Computed values

[RPBE on rescaled r²SCAN geometries] ruthenium (space group P63/mmc, no. 194), P–vacancy complex, vacancies in thermal equilibrium, PH3 and H2 partial pressures of 1 bar each, neglecting compound formation (remark: not checked against measurements): log₁₀ solubility of P (P/host atomic ratio) at 100 °C = -3.8